DFT results

According to DFT-r2SCAN, tetragonal NbGa$_2$ (space group I4$_1$/amd, #141) has a mean Bader basin volume (Nb) of 15.9 Å³ and a mean Bader basin volume (Ga) of 16.2 Å³. At the DFT-r2SCAN level, orthorhombic Ba$_3$Fe$_2$Sn$_7$ (space group Cmmm, #65) shows a mean Bader basin volume (Ba) of 27.3 Å³, a mean Bader basin volume (Fe) of 18.0 Å³ and a mean Bader basin volume (Sn) of 32.7 Å³. According to DFT-r2SCAN, rhombohedral SrIr$_2$Zn (space group R-3m, #166) has a mean Bader basin volume (Sr) of 21.4 Å³, a mean Bader basin volume (Ir) of 26.7 Å³ and a mean Bader basin volume (Zn) of 16.4 Å³. According to DFT-r2SCAN, monoclinic Sc$_4$Ni$_2$GaGe$_4$ (space group C2/m, #12) has a mean Bader basin volume (Sc) of 11.4 Å³, a mean Bader basin volume (Ni) of 14.4 Å³, a mean Bader basin volume (Ga) of 22.2 Å³ and a mean Bader basin volume (Ge) of 21.8 Å³. According to DFT-r2SCAN, cubic GaW$_4$S$_8$ (space group F-43m, #216) has a mean Bader basin volume (Ga) of 12.6 Å³, a mean Bader basin volume (W) of 13.2 Å³ and a mean Bader basin volume (S) of 20.9 Å³. According to DFT-r2SCAN, tetragonal La$_5$Ir$_2$Ag (space group I4/mcm, #140) has a mean Bader basin volume (La) of 26.5 Å³, a mean Bader basin volume (Ir) of 30.7 Å³ and a mean Bader basin volume (Ag) of 37.7 Å³. According to DFT-r2SCAN, tetragonal Ba$_2$AuIn$_3$Ga$_4$ (space group P-4m2, #115) has a mean Bader basin volume (Ba) of 27.6 Å³, a mean Bader basin volume (Au) of 28.5 Å³, a mean Bader basin volume (In) of 26.4 Å³ and a mean Bader basin volume (Ga) of 22.6 Å³. According to r2SCAN+rVV10, monoclinic Rb$_3$Y$_2$PaTe$_6$ (space group C2/m, #12) has a mean Bader basin volume (Rb) of 29.5 Å³, a mean Bader basin volume (Y) of 17.0 Å³, a mean Bader basin volume (Pa) of 24.6 Å³ and a mean Bader basin volume (Te) of 49.8 Å³. At the DFT-r2SCAN level, monoclinic BiWO$_4$F (space group C2/m, #12) shows a mean Bader basin volume (Bi) of 17.1 Å³, a mean Bader basin volume (W) of 12.0 Å³, a mean Bader basin volume (O) of 17.8 Å³ and a mean Bader basin volume (F) of 16.9 Å³. At the DFT-r2SCAN level, Na3CaB5O10 (space group P-1) shows a mean Bader basin volume (Na) of 9.1 Å³, a mean Bader basin volume (Ca) of 11.9 Å³, a mean Bader basin volume (B) of 1.6 Å³ and a mean Bader basin volume (O) of 17.3 Å³. At the DFT-r2SCAN level, orthorhombic Ca$_2$AgAu (space group Amm2, #38) shows a mean Bader basin volume (Ca) of 15.4 Å³, a mean Bader basin volume (Ag) of 34.8 Å³ and a mean Bader basin volume (Au) of 38.0 Å³. At the DFT-r2SCAN level, LaInSn6 (space group P4/mmm) shows a mean Bader basin volume (La) of 24.2 Å³, a mean Bader basin volume (In) of 23.1 Å³ and a mean Bader basin volume (Sn) of 28.6 Å³.